Computed values

formula & symmetry & theory & result \\
\hline
monoclinic C16H24Cl4CuN2 & C2, no. 5 & r2SCAN+rVV10 & average Bader charge of N -1.12 e; average Bader charge of H 0.16 e; average Bader charge of Cu 0.96 e; average Bader charge of C 0.00 e; average Bader charge of Cl -0.64 e \\
triclinic C16H10F4I2N6O2 & P-1, no. 2 & r2SCAN+rVV10 & average Bader charge of C 0.61 e; average Bader charge of H 0.26 e; average Bader charge of O -1.25 e; average Bader charge of N -1.30 e; average Bader charge of I 0.29 e; average Bader charge of F -0.69 e \\